First-principles data

Compound	Space group	Case	Method	Result
ReAl6	#63	+0.8% uniaxial strain along [100]	PET-OMAD-S (machine-learned potential)	atomic volume 16 A^3/atom
Cd	Fm-3m	-	PET-OMat-S (machine-learned potential)	elastic stiffness constant C11 57.92 GPa; elastic stiffness constant C12 29.42 GPa; elastic stiffness constant C44 -3.51 GPa